Calculated properties

Formula	Space group	Functional	Calculated onset above band gap [eV]	Onset of direct absorption at 10 per μm [eV]	Direct absorption at 589 nm [per μm]	Efficiency of an ideal solar cell 0.5 μm thick by direct absorption [%]
Co1 Cu1 O8 P2	P21/m, no. 11	r2SCAN+U shifted to the HSE06 gap	0.00	1.81	8.7	33.5